Within DFT (PBEsol), the (110) surface of IrCuO4 [I41md] (4.4 Å film) is found to have a work function of 6.9 eV.
Within SCAN+rVV10, Ca2Ir3AuGe4 [P-4m2] is found to have a density of states within about 0.4 eV of the Fermi level of 0.523 states/eV per atom.
Within EAM (force field), Pd₇Au₂ [C2/m] is found to have an elastic Debye temperature of 235.8 K.
Within HSE06+D3, a sheet of BiInSb2Se6 [Cm] (1 layer) is found to have a mean distance to the nearest neighbour of 2.748 Å, a height between the outermost atoms of 6.772 Å, a lattice constant a of 4.009 Å and a lattice constant b of 7.042 Å.
Within r2SCAN meta-GGA, the (101) surface of Sr₂Pd [I4/mcm] (slab thickness = 12.7 Å) is found to have a mean distance to the nearest neighbour of 3.056 Å, a distance between the film's outermost nuclei of 11.26 Å and a shortest distance between two atoms of 2.891 Å.
Within DFT (PBEsol), the (110) surface of MoRh₄ [I4/m] (slab thickness = 12.8 Å) is found to have a surface energy of 2.9 J/m².
The (100) surface of BaLaSi2 [Cmcm] (11.4 Å film) was studied in HSE06 hybrid DFT, where its density of states within about 0.2 eV of the Fermi level equals 0.522 states/eV per atom.
Cu2CoSnSe4 [I-42m] was studied in N12, where its largest spin moment on one atom equals 1.837 μB.